Calculated properties

formula  symmetry  system  theory  remark  result
(010)-oriented MnAl2 surface  Fddd  film thickness 3.9 Å  r2SCAN meta-GGA  doubtful  γ_surf 1.62 J/m²
NiAs-type nickel polonide  -  neutral polonium vacancy (V_Po), 32 atoms per supercell  GGA-PBEsol  -  N(E) within ~0.4 eV of EF 0.663 states/eV per atom
(101)-oriented Co3Pt2Al surface  P4/mmm  film thickness 10.4 Å  BLYP  -  vacuum work function 4.14 eV
Ru4Rh3Co5  P3m1  Pt substituting for Rh (site 1 of 3), 16.7% Pt  r2SCAN meta-GGA  -  unit-cell parameter a 2.654 Å; c 24.97 Å; mean dopant-site bond length (CN = 12) 2.699 Å; volume change per atom 0.565 %
ordered Sn0.125Ge0.6875Si0.1875  Pm  neutral silicon vacancy (V_Si) (next to 1 Ge, 1 Si and 2 Sn), 32-atom simulation cell, with respect to the elemental phases  DFT-LDA  doubtful  E_f 1.50 eV
CsRbNbVN4  F-43m  -  BEEF-vdW  doubtful  mh* (harmonic average over directions) 0.396 mₑ
LiTl2FeF6  Fm-3m  neutral iron vacancy (V_Fe), 40 atoms per supercell  GW (G₀W₀@HSE06)  -  calculated maximum gap around the Fermi energy 2.960 eV; calculated HOMO-LUMO energy gap ΔEHL 2.960 eV
CsUAuSe3  Cmcm  -  HISS  -  net magnetization 0.33 μB per atom
YScSe2  Cm  -  MS0  -  N(E) within ~0.4 eV of EF 0.411 states/eV per atom
Ba2SrS3  P-3m1  -  HSE06 hybrid DFT  -  formation energy from the elements -2.31 eV per atom
Nb2Co2GaSb  I-42d  (110) surface, 4.1 Å film  GGA-PBEsol  -  γ_surf 2.21 J/m²
Ti2Co3Al3  P4mm  neutral Al vacancy (12-fold site), 32-atom cell  HSE06 hybrid DFT  -  N(E) within ~0.4 eV of EF 0.423 states/eV per atom
Ba5Ca  P4/mmm  neutral helium at an interstitial site (He_i), Ca-rich limit, 24-atom supercell  HSE06 hybrid DFT  doubtful: it includes the strain energy of another functional's geometry  E_f 0.74 eV
(001)-oriented BaHfSe3 surface  Cmcm  film thickness 7.8 Å  HISS  -  E_vac − E_CBM 3.00 eV
W2CrS4Se2  P3m1  neutral selenium-on-tungsten antisite (Se_W) (site 2 of 2), 36-atom simulation cell, with respect to the elemental phases  r2SCAN meta-GGA  doubtful: it includes the strain energy of another functional's geometry  E_f 6.96 eV
Sr5Bi3  P63/mcm  K substituting for Sr (14-fold site), 1 in 20  HSE06 hybrid DFT  doubtful: a missing or small moment may come from starting with too little spin, or none  substitution energy E_sub 0.63 eV
Ca2Ga2O5  Ima2  cobalt at the gallium position (Co_Ga) (4-fold site), 25% Co-doped  PBEsol+DMFT  -  largest screened d-shell local moment in the paramagnetic phase 3.685 μ_B; largest unscreened (instantaneous) d-shell local moment 3.722 μ_B
TiMo2Si3Ge3  C2  -  r2SCAN meta-GGA  -  N(E) within ~0.4 eV of EF 0.345 states/eV per atom; energy of mixing ΔE_mix (reference states: TiMo2Ge6 and TiMo2Si6, both in space group C222) 30.46 meV atom⁻¹
gray As  R-3m  sheet, 2 layers  rVV10  -  IP 4.78 eV
In2Te5  C2/m  sheet, 3 layers  DFT-LDA  -  E_vac − E_CBM 4.33 eV
(10-10)-oriented HfRuGa surface  P-62m  film thickness 6.1 Å  AM05  -  vacuum work function 3.92 eV
(010)-oriented IrSbS surface  Pca21  film thickness 6.0 Å  r2SCAN meta-GGA  -  E_vac − E_CBM 4.50 eV
(110)-oriented TiTaMoAl surface  P4mm  film thickness 9.2 Å  HSE06 hybrid DFT  -  calculated band gap 0.00 eV
Hf8Al3GaN4  R-3m  -  PET-OMat-S (machine-learned potential)  -  arithmetic mean of the Voigt and Reuss shear moduli 76.52 GPa; VRH-averaged elastic modulus E 195.1 GPa; c11 270.4 GPa; c12 76.22 GPa; c13 92.26 GPa; c33 239.5 GPa
Sr2PtH4  I4/mmm  cobalt at the platinum position (Co_Pt), 1 of 5 replaced  HSE06 hybrid DFT  -  calculated HOMO-LUMO energy gap ΔEHL 0.000 eV; net spin magnetisation per cell 1 μ_B; largest local spin magnetic moment μ_spin 1.581 μ_B
(110)-oriented HfNbMn2 surface  Fm-3m  film thickness 4.3 Å  optB88-vdW  doubtful: it includes the strain energy of another functional's geometry  γ_surf 2.40 J/m²
Y2OS2  P21/c  (001) surface, 6.7 Å film  r2SCAN meta-GGA  -  E_vac − E_CBM 3.36 eV
ScZr3Zn8  P3m1  -  DFT-LDA  -  N(E) within ~0.4 eV of EF 0.946 states/eV per atom
YRuIrSi2  I-4m2  neutral ruthenium vacancy (V_Ru), 25 atoms per supercell  r2SCAN meta-GGA  -  mean outward displacement of first-shell atoms from the defect site -0.115 Å; maximum host-atom displacement Δr_max 0.127 Å
wurtzite gallium(III) arsenide  P63mc  tungsten at the gallium position (W_Ga), 1 of 24 replaced  r2SCAN meta-GGA  -  net spin magnetisation per cell 1 μ_B; largest local spin magnetic moment μ_spin 0.665 μ_B
(110)-oriented PdAgZn2 surface  Fm-3m  film thickness 4.3 Å  r2SCAN+D3(BJ)  doubtful  N(E) within ~0.2 eV of EF 0.273 states/eV per atom
IrZnIn2  P63/mmc  -  r2SCAN meta-GGA  -  N(E) within ~0.4 eV of EF 0.219 states/eV per atom